DFT results

Within GGA-PBEsol, a (010) slab of Co6 Cu1 Ni3 (space group Amm2, orthorhombic) (12.3 Å thick film) is found to have a net magnetic moment of 1.2 μB/atom.